[DD-PBE0 on HSE06 geometries] ZnO, Mo_Zn defect, charge +2, spin 1, about C3v symmetry, nucleus: Zn with 4 O at 1.92 to 2.13 Å, 3.05 Å from the atom with the most spin, mean of 3 alike: ⁶⁷Zn quadrupolar coupling constant CQ = 33.5 MHz, local spin population from Voronoi analysis = 0.008 electrons